DFT results

Calculations on chalcopyrite CdSnP2 in I-42d with HSE06 hybrid DFT yield a hole Fermi surface complexity factor (HSE06) of 1.1, a smallest principal hole effective mass (HSE06) of 0.33 m₀, a HSE06-calculated hole mass mh along the highest-mass direction of 0.50 m₀, a HSE06 minimum direct VB1–VB2 splitting near the VBM of 0.07 eV, an assured hole Fermi surface complexity factor (HSE06) of 1.1 and an assured hole DOS mass mdh calculated with the HSE06 hybrid functional of 0.44 m₀.
Calculations on orthorhombic Ag2GeTe2Se in Cmc21, No. 36 with HSE06 hybrid DFT yield a hole Fermi surface complexity factor (HSE06) of 2.9, a smallest principal hole effective mass (HSE06) of 0.70 m₀, a HSE06-calculated hole mass mh along the highest-mass direction of 1.53 m₀, a HSE06 minimum direct VB1–VB2 splitting near the VBM of 0.09 eV, an assured hole Fermi surface complexity factor (HSE06) of 1.6 and an assured hole DOS mass mdh calculated with the HSE06 hybrid functional of 1.14 m₀.
With HSE06 hybrid DFT, we obtain for monoclinic Cu2In2SeS3 in C2, No. 5 a hole Fermi surface complexity factor (HSE06) of 2.0, a smallest principal hole effective mass (HSE06) of 0.82 m₀, a HSE06-calculated hole mass mh along the highest-mass direction of 1.09 m₀, a HSE06 minimum direct VB1–VB2 splitting near the VBM of 0.02 eV, an assured hole Fermi surface complexity factor (HSE06) of 2.0 and an assured hole DOS mass mdh calculated with the HSE06 hybrid functional of 1.49 m₀.
With HSE06 hybrid DFT, we obtain for tetragonal CuZn2AlSe4 in I-42m, No. 121 a hole Fermi surface complexity factor (HSE06) of 0.9, a smallest principal hole effective mass (HSE06) of 0.65 m₀, a HSE06-calculated hole mass mh along the highest-mass direction of 0.91 m₀, a HSE06 minimum direct VB1–VB2 splitting near the VBM of 0.04 eV, an assured hole Fermi surface complexity factor (HSE06) of 0.9 and an assured hole DOS mass mdh calculated with the HSE06 hybrid functional of 0.75 m₀.
Calculations on tetragonal Al2GeTe in I-42d, No. 122 with HSE06 hybrid DFT yield a hole Fermi surface complexity factor (HSE06) of 0.8, a smallest principal hole effective mass (HSE06) of 0.40 m₀, a HSE06-calculated hole mass mh along the highest-mass direction of 0.59 m₀, a HSE06 minimum direct VB1–VB2 splitting near the VBM of 0.08 eV, an assured hole Fermi surface complexity factor (HSE06) of 0.8 and an assured hole DOS mass mdh calculated with the HSE06 hybrid functional of 0.39 m₀.